Computed values

r2SCAN predicts that CuAgIn2Te4 in Pm, monoclinic (2 + 2 superlattice) has a mean nearest-neighbour (NN) distance of copper for a coordination number of 4 of 2.616 Å and a mean nearest-neighbour (NN) distance of silver for a coordination number of 4 of 2.768 Å.